## equilibrium in water between reactants [Sb(OH)6]⁻ + C2H4O2 and products [Sb(C2H3O2)(OH)5]⁻ + H2O, ligand, in any protonation state: acetate
PBE0-D3(BJ)/SMD//B3LYP-D4 with 12 explicit outer waters results
remark: not checked against measurements, and ωB97M-V/SMD's mean absolute error on binding constants is 2.5 log units
logarithm of the equilibrium constant (log_10 K) at 25 °C: 1.8

## the aqueous equilibrium [Hf(C6H4O2)(OH)2(H2O)2] + C6H6O2 ⇌ [Hf(C6H4O2)2(H2O)3] + H2O, ligand, in any protonation state: catecholate
ωB97M-V/SMD//B3LYP-D4 with 12 explicit outer waters results
remark: not checked against measurements, and ωB97M-V/SMD's mean absolute error on binding constants is 2.5 log units
logarithm of the equilibrium constant (log_10 K) at 25 °C: 6.9
ΔrG° at 25 °C: -39.5 kJ/mol

## conversion of [CrO2(OH)2] to [CrO3(C2H4O2)] in water with uptake of C2H4O2 and release of H2O, ligand, in any protonation state: acetate
PBE0-D3(BJ)/SMD//B3LYP-D4 with no outer waters results
remark: not checked against measurements, and ωB97M-V/SMD's mean absolute error on binding constants is 9.3 log units
logarithm of the equilibrium constant (log_10 K) at 25 °C: -3.8

## binding of C2H2O4 to [CrO2(OH)2] in water to give [CrO2(C2O4)(H2O)2], ligand, in any protonation state: oxalate
r2SCAN-D4/SMD//B3LYP-D4 with 12 explicit outer waters results
remark: not checked against measurements, and ωB97M-V/SMD's mean absolute error on binding constants is 2.5 log units; a species often fell apart among outer waters; a species may have a lower form
logarithm of the equilibrium constant (log_10 K) at 25 °C: -4.4

## binding of neutral C4H6O6 to [Ru(OH)4(H2O)2] in water yielding [Ru(C4H3O6)(OH)(H2O)2] and 3 H2O, ligand, in any protonation state: L-tartrate
r2SCAN-D4/SMD//B3LYP-D4 with 12 explicit outer waters results
remark: not checked against measurements, and ωB97M-V/SMD's mean absolute error on binding constants is 2.5 log units
logarithm of the equilibrium constant (log_10 K) at 25 °C: 7.5

## formation of [Hf(C2H4NO2)(C2H5NO2)(OH)(H2O)3]²⁺ from [Hf(C2H5NO2)(OH)2(H2O)3]²⁺ and C2H5NO2 in aqueous solution with release of H2O, ligand, in any protonation state: glycinate
r2SCAN-D4/SMD//B3LYP-D4 with 12 explicit outer waters results
remark: not checked against measurements, and ωB97M-V/SMD's mean absolute error on binding constants is 2.5 log units
logarithm of the equilibrium constant (log_10 K) at 25 °C: -0.7

## conversion of [B(H3SiO4)(OH)2] to [B(H3SiO4)2(OH)] in water with uptake of H4SiO4 and release of H2O, ligand, in any protonation state: silicate
LC-ωPBE-D3(BJ)/SMD//B3LYP-D4 with no outer waters results
remark: not checked against measurements, and ωB97M-V/SMD's mean absolute error on binding constants is 9.3 log units
logarithm of the equilibrium constant (log_10 K) at 25 °C: -2.3

## the aqueous equilibrium [WO2(C2H3O2)(OH)(H2O)2] + C2H4O2 ⇌ [WO2(C2H4O2)2(OH)2] + H2O, ligand, in any protonation state: acetate
ωB97M-V/SMD//B3LYP-D4 with 12 explicit outer waters plus a DLPNO-CCSD(T) correction found without them results
remark: not checked against measurements, and ωB97M-V/SMD's mean absolute error on binding constants is 2.5 log units
logarithm of the equilibrium constant (log_10 K) at 25 °C: -4.0